Simulation summary

DFT (PBEsol) run on tetragonal LaAuSb₂ (#129), (100) face, t_film = 6.6 Å (remark: doubtful: it includes the strain energy of another functional's geometry) finished: surface energy per unit area = 1.00 J m-2
DFT (PBE) run on orthorhombic InGaPAs (#31), (100) face, t_film = 8.3 Å finished: surface energy per unit area = 0.55 J m-2
DFT-LDA run on high-temperature clinoenstatite (MgSiO3) (C2/c), (001) surface, 7.4 Å film (remark: doubtful: it includes the strain energy of another functional's geometry) finished: surface energy per unit area = 1.43 J m-2
DFT (PBE) run on trigonal SrZn₂Sb₂ (#164), (112̄0) face, t_film = 4.6 Å finished: surface energy per unit area = 0.37 J m-2
PET-OMat-S (machine-learned potential) run on FeB-type titanium monosilicide, (010) face, t_film = 5.4 Å finished: surface energy per unit area = 1.86 J m-2
PET-OMat-S (machine-learned potential) run on monoclinic PdNiSi₂ (#11), (010) face, t_film = 3.4 Å finished: surface energy per unit area = 1.34 J m-2
DFT (PBE) run on hexagonal tungsten mononitride (#186), (101̄0) face, t_film = 10.0 Å finished: surface energy per unit area = 1.06 J m-2
PET-OMat-S+D3(BJ) (machine-learned potential) run on trigonal TlAlPAs (#156), (112̄0) face, t_film = 6.2 Å finished: surface energy per unit area = 0.62 J m-2
PET-OMat-S (machine-learned potential) run on orthorhombic LiFeF₄ (#65), (100) face, t_film = 9.7 Å (remark: not the ground state) finished: surface energy per unit area = 1.57 J m-2
PW91 run on rhombohedral PtTe (#166), (101̄1) face, t_film = 13.5 Å (remark: doubtful: it includes the strain energy of another functional's geometry) finished: surface energy per unit area = 0.82 J m-2
DFT-LDA run on rhombohedral magnesium germanium nitride (#160), (112̄0) face, t_film = 9.6 Å (remark: doubtful: it includes the strain energy of another functional's geometry) finished: surface energy per unit area = 1.38 J m-2
SevenNet-0 (machine-learned potential) run on CsCl-type BeNi, (110) face, t_film = 5.5 Å finished: surface energy per unit area = 2.27 J m-2
DFT (PBE) run on zinc blende aluminum antimonide, (110) face, t_film = 8.7 Å (remark: doubtful: it includes the strain energy of another functional's geometry) finished: surface energy per unit area = 0.54 J m-2
DFT (PBEsol) run on monoclinic Y₂Al₃As₂ (#12), (001) face, t_film = 14.0 Å finished: surface energy per unit area = 0.68 J m-2
MACE-MPA-0 (machine-learned potential) run on CoAg (P-6m2), (11-20) surface, 4.1 Å film finished: surface energy per unit area = 1.12 J m-2
DFT (r2SCAN) run on tetragonal RuNi₂Si₆ (#139), (100) face, t_film = 5.8 Å (remark: doubtful: it includes the strain energy of another functional's geometry) finished: surface energy per unit area = 1.49 J m-2
DFT (r2SCAN) run on chalcopyrite copper gallium diselenide, (110) face, t_film = 9.9 Å (remark: doubtful: it includes the strain energy of another functional's geometry) finished: surface energy per unit area = 0.43 J m-2
PBE+D3 run on wurtzite copper(I) iodide, (101̄0) face, t_film = 3.7 Å finished: surface energy per unit area = 0.31 J m-2
vdW-DF-cx run on tetragonal ZrGa₃ (#139), (100) face, t_film = 5.8 Å (remark: doubtful: it includes the strain energy of another functional's geometry) finished: surface energy per unit area = 1.78 J m-2
MEAM (force field) run on FeCoNi (C2/m), (100) surface, 5.9 Å film finished: surface energy per unit area = 1.79 J m-2
r2SCAN+rVV10 run on rhombohedral ZnHgTe₂ (#160), (112̄0) face, t_film = 11.3 Å (remark: doubtful: it includes the strain energy of another functional's geometry) finished: surface energy per unit area = 0.30 J m-2
DFT (PBEsol) run on rhombohedral scandium aluminate (#161), (112̄0) face, t_film = 7.6 Å finished: surface energy per unit area = 1.60 J m-2
DFT (PBE) run on RuCuAl4 (I422), (100) surface, 6.0 Å film finished: surface energy per unit area = 1.61 J m-2
DFT (PBE) run on orthorhombic Ru₃Pt (#44), (100) face, t_film = 8.1 Å (remark: doubtful: it includes the strain energy of another functional's geometry) finished: surface energy per unit area = 2.96 J m-2
DFT (PBE) run on CaGe (Cmcm), (001) surface, 3.9 Å film (remark: doubtful: it includes the strain energy of another functional's geometry) finished: surface energy per unit area = 0.72 J m-2
DFT (r2SCAN) run on zinc blende indium nitride, (110) face, t_film = 7.1 Å finished: surface energy per unit area = 1.51 J m-2
PET-OMAD-S (machine-learned potential) run on rhombohedral Nb₂CN (#166), (112̄0) face, t_film = 7.9 Å finished: surface energy per unit area = 2.87 J m-2
DFT (PBE) run on sphalerite-type cadmium telluride, (110) face, t_film = 16.1 Å finished: surface energy per unit area = 0.25 J m-2
PET-MAD-S 1.6 (machine-learned potential) run on galena (PbS) (Fm-3m), (001) surface, 14.9 Å film finished: surface energy per unit area = 0.26 J m-2
DFT (PBEsol) run on IrSbTe (Pca21), (100) surface, 9.6 Å film finished: surface energy per unit area = 1.16 J m-2
vdW-DF-C09 run on orthorhombic CoNiSi₂ (#31), (100) face, t_film = 6.3 Å (remark: doubtful: it includes the strain energy of another functional's geometry) finished: surface energy per unit area = 2.59 J m-2
DFT (PBEsol) run on LaIrSi-type BaPtAs, (001) face, t_film = 6.7 Å finished: surface energy per unit area = 0.76 J m-2